At the PET-MAD-S 1.6 (machine-learned potential) level, In5GaAl2N4P4 (Pm) shows a V/N of 18.4 Å³/atom. At the SevenNet-0 (machine-learned potential) level, BaZrSn2O7 (No. 5) shows a lowest zone-center optical phonon frequency (negative if imaginary) of 36.94 cm⁻¹. According to DFT-HSE06, SrCu2O2 (I41/amd) (+1.5% uniaxial strain along [110]) has a CBM effective mass of 0.37 m0. According to DFT-r2SCAN, Cu2Co2TeO6 (No. 12) has a V/N of 12.9 Å³/atom. According to DFT-HSE06, Cs2SiH6 (No. 225) (-1% [001] uniaxial strain) has a CBM effective mass of 0.43 m0. At the DFT-r2SCAN level, Mn2Ti3AlS8 (No. 166) shows a formation energy per atom of -1.41 eV/atom. According to r2SCAN+D3(BJ), ordered In0.75Ga0.25Se (No. 156) (-2.4% [11-20] uniaxial strain) has a CBM effective mass of 0.13 m0. According to DFT-PBEsol, RuZr5N5 (No. 12) (+3% [100] uniaxial strain) has a density of states within about 0.4 eV of the Fermi energy of 0.543 states/eV per atom and a tension-positive uniaxial stress of 6.317 GPa.